According to r²SCAN, the Fe solute–vacancy exchange jump into a neighboring Ir site of Ir (space group Fm-3m) (2.72 Å jump with fractional vector 0, 0.5, 0.5) (remark: not checked against measurements) has an energy barrier Eb of 1.21 eV. At the RPBE level, the vacancy-mediated Cu self-diffusion jump in AlCu (space group C2/m) (2.54 Å jump with fractional vector 0.26, 0, 0.24, from the 2a Cu site to the 4i Cu site whose nearest neighbor is Al at 2.38 Å, cell with β = 125°) (remark: not checked against measurements) shows an energy barrier Eb of 1.36 eV and a backward hop barrier of 1.23 eV. At the RPBE level, the Ag solute–vacancy exchange jump into a neighboring Ru site of Ru (space group P6_3/mmc) (2.64 Å jump with fractional vector 0.33, 0.67, 0.5) (remark: not checked against measurements) shows an energy barrier Eb of 1.25 eV. At the RPBE level, the jump of one host Al atom into a neighboring Al vacancy in CuAl2 (space group I4/mcm) (2.7 Å jump with fractional vector -0.32, -0.32, 0) (remark: not checked against measurements) shows an energy barrier Eb of 0.42 eV. At the RPBE level, the Fe solute–vacancy exchange jump into a neighboring Ag site of Ag (space group Fm-3m) (2.9 Å jump with fractional vector 0, 0.5, 0.5) (remark: not checked against measurements) shows an energy barrier Eb of 0.56 eV. According to GGA-PBEsol, the vacancy-mediated Zr self-diffusion jump in ZrAl3 (space group Pm-3m) (4.09 Å jump with fractional vector 1, 0, 0) (remark: not checked against measurements; may depend on the cell's size; another atom leaves its site on the way) has an energy barrier Eb of 5.46 eV. According to GGA-PBEsol, the In solute–vacancy exchange jump into a neighboring Nb site of Nb (space group Im-3m) (2.86 Å jump with fractional vector 0.5, 0.5, 0.5) (remark: not checked against measurements) has an energy barrier Eb of 0.75 eV. At the r²SCAN level, the Ga solute–vacancy exchange jump into a neighboring Al site of Al (space group Fm-3m) (2.83 Å jump with fractional vector 0, 0.5, 0.5) (remark: not checked against measurements) shows an energy barrier Eb of 0.43 eV. According to r²SCAN, the Zn solute–vacancy exchange jump into a neighboring Au site of Au (space group Fm-3m) (2.92 Å jump with fractional vector 0, 0.5, 0.5) (remark: not checked against measurements) has an energy barrier Eb of 0.21 eV. According to GGA-PBEsol, the Ni solute–vacancy exchange jump into a neighboring Rh site of Rh (space group Fm-3m) (2.69 Å jump with fractional vector 0, 0.5, 0.5) (remark: not checked against measurements; not relaxed in its magnetic state) has an energy barrier Eb of 1.26 eV. At the RPBE level, the Mg solute–vacancy exchange jump into a neighboring Mo site of Mo (space group Im-3m) (2.73 Å jump with fractional vector 0.5, 0.5, 0.5) (remark: not checked against measurements) shows an energy barrier Eb of 0.57 eV. At the GGA-PBEsol level, the W solute–vacancy exchange jump into a neighboring Ta site of Ta (space group Im-3m) (2.86 Å jump with fractional vector 0.5, 0.5, 0.5) (remark: not checked against measurements) shows an energy barrier Eb of 1.07 eV. At the r²SCAN level, the vacancy-mediated Si self-diffusion jump in NbSi2 (space group P6_222) (2.56 Å jump with fractional vector 0.32, 0.16, 0.33) (remark: not checked against measurements) shows an energy barrier Eb of 0.85 eV. According to GGA-PBEsol, the jump of one host Rh atom into a neighboring Rh vacancy in Rh2Si (space group Pnma) (2.77 Å jump with fractional vector 0.32, -0.5, 0.13, from the 4c Rh site whose nearest neighbor is Si at 2.47 Å to the 4c Rh site whose nearest neighbor is Si at 2.39 Å) (remark: not checked against measurements) has an energy barrier Eb of 1.01 eV and a backward hop barrier of 0.98 eV. According to GGA-PBEsol, the vacancy-mediated Au self-diffusion jump in AlAu (space group P2_1/m) (2.96 Å jump with fractional vector 0.38, -0.5, 0.04, from the 2e Au site whose nearest neighbor is Al at 2.61 Å to an equivalent one, cell with β = 92°) (remark: not checked against measurements) has an energy barrier Eb of 0.93 eV. According to RPBE, the vacancy-mediated Al self-diffusion jump in TiAl2 (space group Cmmm) (2.88 Å jump with fractional vector 0, -0.17, 0.5, from the 2b Al site to the 4j Al site, with the a axis shorter than b) (remark: not checked against measurements) has an energy barrier Eb of 0.99 eV and a backward hop barrier of 1.52 eV.